Compound & Symmetry & System & Theory & Result \\
\hline
In$_{3}$Ni$_{2}$CoTh$_{3}$ & P-62m, #189 & no spin & r2SCAN & bulk modulus 104 GPa \\
TiZr$_{2}$S$_{6}$ & P-31m, #162 & - & r2SCAN+D4 & volume per atom 22.0 Å³/atom \\